Calculated properties

GGA-PBEsol predicts that lanthanum orthoarsenate (I4_1/amd, no. 141) has a calculated minimum direct band gap of 4.099 eV.